- gas-phase reaction Al(CH2CHCH2)(N(CH3)2)2 → Al(N(CH3)2)2 + CH2CHCH2: PBE0-D3(BJ) (remark: not checked against measurements) molar reaction enthalpy at 298 K 267.2 kJ mol⁻¹, reaction entropy at 298 K and 1 bar 171 J/(mol K)
- bimolecular gas-phase abstraction step SiH3 + BBr3 → SiH3Br + BBr2: PW6B95-D3(BJ)//ωB97X-D3(BJ) ΔH of reaction at 298 K 25.8 kJ mol⁻¹
- gas-phase reaction CH3CH(CH3)NCCHNC(CH3)CH3 → CH3C(CH3)NCH + CH3CH(CH3)NC: rev-vdW-DF2//PBE0-D3(BJ) (remark: not checked against measurements) molar reaction enthalpy at 298 K 187.1 kJ mol⁻¹
- the gas-phase ligand exchange BBr3 + SiH3N(CH3)2 → BBr2N(CH3)2 + SiH3Br: PW6B95-D3(BJ)//ωB97X-D3(BJ) (remark: not checked against measurements) ΔH of reaction at 298 K -119.3 kJ mol⁻¹